Computed values

Cs2LiH3 (Cmcm) was studied in r²SCAN, where its 5p-projected electron count per Cs site in the occupied bands equals 6.0, its occupied Cs 5p band center relative to the valence band maximum equals -8.04 eV, its 1s-projected electron count per H site in the occupied bands equals 1.6 and its occupied H 1s band center relative to the valence band maximum equals -0.52 eV.
La2PuO6 (Immm) was studied in r²SCAN+U, where its 5d-projected electron count per La site in the occupied bands equals 1.1, its occupied La 5d band center relative to the valence band maximum equals -2.63 eV, its 4f-projected electron count per La site in the occupied bands equals 0.2, its occupied La 4f band center relative to the valence band maximum equals -1.44 eV, its 6d-projected electron count per Pu site in the occupied bands equals 1.4 and its occupied Pu 6d band center relative to the valence band maximum equals -3.29 eV.
Nb2Cu2GeSi (No. 99) was studied in r²SCAN, where its 4d-projected electron count per Nb site in the occupied bands equals 4.4, its occupied Nb 4d band center relative to the Fermi level equals -2.64 eV, its 3d-projected electron count per Cu site in the occupied bands equals 9.7, its occupied Cu 3d band center relative to the Fermi level equals -4.01 eV, its 4s-projected electron count per Ge site in the occupied bands equals 1.3 and its occupied Ge 4s band center relative to the Fermi level equals -10.02 eV.
Zr3CSbN (P-3m1) was studied in r²SCAN, where its 4d-projected electron count per Zr site in the occupied bands equals 2.8, its occupied Zr 4d band center relative to the Fermi level equals -3.28 eV, its 2p-projected electron count per C site in the occupied bands equals 3.3, its occupied C 2p band center relative to the Fermi level equals -3.31 eV, its 5s-projected electron count per Sb site in the occupied bands equals 1.6 and its occupied Sb 5s band center relative to the Fermi level equals -10.15 eV.
Y6MoSb2 (No. 189) was studied in r²SCAN+rVV10, where its 4d-projected electron count per Y site in the occupied bands equals 2.0, its occupied Y 4d band center relative to the Fermi level equals -1.60 eV, its 4d-projected electron count per Mo site in the occupied bands equals 5.5, its occupied Mo 4d band center relative to the Fermi level equals -1.32 eV, its 5s-projected electron count per Sb site in the occupied bands equals 1.5 and its occupied Sb 5s band center relative to the Fermi level equals -9.81 eV.
AgHfTeO6 (No. 15) was studied in r²SCAN, where its 4d-projected electron count per Ag site in the occupied bands equals 9.4, its occupied Ag 4d band center relative to the valence band maximum equals -2.68 eV, its 5d-projected electron count per Hf site in the occupied bands equals 1.6, its occupied Hf 5d band center relative to the valence band maximum equals -3.60 eV, its 5s-projected electron count per Te site in the occupied bands equals 0.7 and its occupied Te 5s band center relative to the valence band maximum equals -9.58 eV.
K4P2O7 (P63/mmc) was studied in r²SCAN, where its 3p-projected electron count per K site in the occupied bands equals 6.0, its occupied K 3p band center relative to the valence band maximum equals -11.84 eV, its 3p-projected electron count per P site in the occupied bands equals 1.1, its occupied P 3p band center relative to the valence band maximum equals -4.78 eV, its 2p-projected electron count per O site in the occupied bands equals 5.1 and its occupied O 2p band center relative to the valence band maximum equals -2.37 eV.
NiRhBi2 (P-3m1) was studied in r²SCAN, where its 6p-projected electron count per Bi site in the occupied bands equals 3.2 and its occupied Bi 6p band center relative to the Fermi level equals -3.61 eV.